Computed values

formula  symmetry  system  functional  remark  result
cleavage of CCCC(CF)O* into CCCC(C)O* and F* on the Al/Cu-terminated (101) surface of θ-phase CuAl$_2$  -  -  r2SCAN+rVV10//rev-vdW-DF2  the same calculation in rev-vdW-DF2 missed its lab check; the surface itself rearranges; the barrier may be far too high, as the top wasn't joined to the reactant; no saddle, as the path falls straight to the products  energy of the proposed path's top above the adsorbed reactant 0.52 eV
wurtzite gallium nitride  P6$_3$mc, #186  pair made of a F-on-N substitution and a Cd-on-Ga substitution, charge 0, spin 1/2, about C1 symmetry, nucleus: Cd with 3 N at 2.15 to 2.18 Å and 1 F at 2.36 Å, part of the defect, 3.13 Å from the atom with the most spin  DD-PBE0 on HSE06 geometries  this charge is never the stable one; the isotropic part lacks core polarization  isotropic ¹¹¹Cd hyperfine coupling a -599 MHz; axial ¹¹¹Cd hyperfine coupling b (A∥ = a + 2b) -35.2 MHz